Calculated properties

Calculations on Y3ScO6 (space group Ia-3) with r2SCAN yield a formation energy of -3.84 eV per atom.

Calculations on monoclinic LaMoO$_4$ (space group No. 14) with r²SCAN+rVV10 yield a bulk modulus of 144 GPa.

Calculations on tetragonal Ba$_2$YFe$_3$O$_8$ (space group No. 123) with r²SCAN+U yield a net magnetic moment of 0.00 μB per atom.

Calculations on tetragonal BaZnAsF (space group No. 129) (temperature: 300, carriers: electrons, doping: 19) with AMSET in r²SCAN with spin-orbit coupling yield a mobility of electrons at 300 K by AMSET of 83 cm²/(V s), a Seebeck coefficient with 10¹⁹ electrons per cm³ at 300 K by AMSET of -177 μV/K and a peak power factor with electrons at 300 K by AMSET of 8.0 μW/(cm K²).

With r2SCAN, we obtain for an orthorhombic Sc$_6$Ni$_5$(011) slab (space group No. 71) (spin-paired calculation) a surface energy of 1.47 J/m².

With r2SCAN, we obtain for SbSiTe3 (space group R-3, No. 148) (carriers: electrons, per-atom: 0.02) a superconducting temperature with 0.02 electrons per atom in r2SCAN of 1.5 K, a superconducting temperature by anisotropic theory with 0.02 electrons per atom in r2SCAN of 1.5 K, an electron-phonon coupling λ with 0.02 electrons per atom in r2SCAN of 0.56 and a logarithmic mean energy of the phonons that couple with 0.02 electrons per atom in r2SCAN of 7.7 meV.

Calculations on a monoclinic Cs$_3$BAsP(010) slab (space group No. 9) with r2SCAN yield a surface energy of 0.19 J/m².

Calculations on rhombohedral Al$_2$TeSe (space group No. 160) (gap: G0W0, wavelength: 589, thickness: 500) with r²SCAN with spin-orbit coupling, by independent particles and with the shift to G0W0's gap, at 589 nm yield a refractive index at 589 nm, if that lies below the direct gap with spin-orbit coupling of 2.71 and a birefringence at 589 nm, if that lies below the direct gap with spin-orbit coupling of 0.138.

Calculations on hexagonal MgGa$_5$ (space group No. 189) with r2SCAN yield a net magnetic moment of 0.00 μB per atom.

Calculations on orthorhombic SrNb$_8$O$_{14}$ (space group No. 55) with r²SCAN with the gap of HSE06, with independent particles yield a film's extinction coefficient k at 365 nm of 1.22 and a film's refractive index n at 365 nm of 2.88.

Calculations on monoclinic AlNbO4 (space group C2/m) (pair: Al Nb) with a learned potential, in random cells that it relaxed and DFT didn't yield an ordering energy by a learned potential, in cells that it relaxed and DFT didn't of 113 meV per atom.

With HSE06, we obtain for farringtonite (tribasic magnesium phosphate) (temperature: 300) a lattice thermal conductivity in its best direction at 300 K by the Boltzmann equation in HSE06 of 8.29 W/(m K), a mean lattice thermal conductivity with one isotope of each element at 300 K by the Boltzmann equation in HSE06 of 6.43 W/(m K), a share of the heat-carrying phonons' scattering that is by four-phonon collisions at 300 K by the Boltzmann equation in HSE06 of 8.0 %, a free path beyond which half of the heat is carried at 300 K by the Boltzmann equation in HSE06 of 22.0 nm, a lattice thermal conductivity along a at 300 K by the Boltzmann equation in HSE06 of 7.94 W/(m K) and a lattice thermal conductivity along b at 300 K by the Boltzmann equation in HSE06 of 4.77 W/(m K).